When PrTiGe in P4/nmm, No. 129 (+0.8% biaxial strain in the (100) plane) is calculated with r²SCAN+SOC (remark: doubtful), the DOS within ~0.2 eV of E_F is 1.120 states/eV per atom.
We ran HSE12s on Rh8Ag in I4/mmm, No. 139 (on the lattice of Pt8Ag) and found that its DOS within ~0.2 eV of E_F is 0.925 states/eV per atom.
When Y4Cu2ZnGa in R-3m, No. 166 is calculated with SOGGA, the DOS within ~0.2 eV of E_F is 0.947 states/eV per atom.
When YPt2B2C in I4/mmm (-2% uniaxial strain along [001]) is calculated with HISS+SOC, the DOS within ~0.2 eV of E_F is 0.244 states/eV per atom.
When Co3Rh5 in P4/mmm, No. 123 is calculated with DFT (LDA), the DOS within ~0.2 eV of E_F is 1.538 states/eV per atom, the spin polarization P close to the Fermi level is 2.75 % and the maximum local spin moment is 1.224 μ_B.
When Ta5W in P-3m1, No. 164 is calculated with BEEF-vdW, the DOS within ~0.2 eV of E_F is 1.177 states/eV per atom.
When Ag2Si3 in P63/mmc (on the lattice of Ag2Ge3) is calculated with GAM, the DOS within ~0.2 eV of E_F is 0.381 states/eV per atom.
We ran MS-B86bl on Lu4ScIn5 in P4/mmm, No. 123 and found that its DOS within ~0.2 eV of E_F is 0.781 states/eV per atom.